Computed values

compound  space group  case  theory  result
Ga<sub>4</sub>CaO<sub>7</sub>  Pmn2<sub>1</sub>  -  DFT (r2SCAN)  high-frequency relative permittivity 3.09; lattice contribution to the static dielectric constant 9.47; refractive index 1.76; birefringence 0.015; sub-bandgap reflectance 0.076; electronic polarizability 16.7 Å³ per formula unit
GeS<sub>2</sub>O<sub>8</sub>  R3  -  DFT (r2SCAN)  elastic constant C<sub>11</sub> 109 GPa; elastic constant C<sub>12</sub> 30.8 GPa; elastic constant C<sub>13</sub> 51.9 GPa; elastic constant C<sub>33</sub> 115 GPa; elastic constant C<sub>44</sub> 40.2 GPa; elastic constant C<sub>14</sub> -6.0 GPa
RbFe2S3  Cmcm  -  DFT (r2SCAN)  specific heat c<sub>v</sub> at 298 K 0.463 J g⁻¹ K⁻¹
Ruddlesden-Popper MnCa<sub>2</sub>O<sub>4</sub>  I4<sub>1</sub>/acd  300 K  r2SCAN+U  phonon frequency at which cumulative κ<sub>lat</sub> reaches 50% of the total 103 1/cm; phonon frequency at which cumulative κ<sub>lat</sub> reaches 90% of the total 453 1/cm
CuZr<sub>4</sub>P  P4/mcc  -  DFT (r2SCAN)  λ<sub>e</sub>-ph 0.45; percentage of the electron-phonon coupling constant λ from the three lowest branches 22 %; critical temperature for superconductivity 0.69 K; superconducting critical temperature T<sub>c</sub> (anisotropic calculation) 0.65 K; McMillan T<sub>c</sub> 0.79 K; Allen-Dynes superconducting critical temperature 0.81 K
Zn<sub>3</sub>Sr<sub>2</sub>O<sub>5</sub>  Immm  free carriers (electrons)  HSE06 + spin-orbit coupling  thermoelectric power at 600 K and a carrier density of 1e+18 cm⁻³ -446 uV/K; thermoelectric power at 600 K and a carrier density of 1e+19 cm⁻³ -253 uV/K; thermoelectric power at 600 K and a carrier density of 1e+20 cm⁻³ -94 uV/K
AgSrSbSe<sub>3</sub>  P2<sub>1</sub>/m  -  r2SCAN+rVV10 and r2SCAN  conduction-band Fröhlich electron–phonon coupling constant 1.41; conduction-band polaron binding energy 26 meV; electron polaron effective mass 0.37 m₀; mean polar LO phonon energy 18 meV
Sc<sub>2</sub>Se<sub>3</sub>  Immm  300 K  DFT (r2SCAN)  lattice thermal conductivity 7.4 W/m-K; phonon thermal conductivity of the isotopically pure crystal 7.5 W/m-K; lattice thermal conductivity of a polycrystal with 100 nm grains 4.4 W/m-K; lattice thermal diffusivity α<sub>L</sub> 4.6 mm²/s; isochoric heat capacity Cv 1.60 MJ/(m³ K); heat-capacity-weighted anharmonic linewidth-to-frequency ratio in percent 1.7